Computed values

Q: What does r2SCAN give for the (11-20) face of rhombohedral ScWN3 (R3c, No. 161) (outermost layer a half layer of N, subsurface a half layer of N and N)?
A: The tensile surface stress averaged over directions is 4.9 N/m.

Task: estimate the r2SCAN result for the (01-13) face of trigonal Sc2C (P-3m1, No. 164) (outermost layer Sc, subsurface C).
Answer: tensile surface stress averaged over directions 0.9 N/m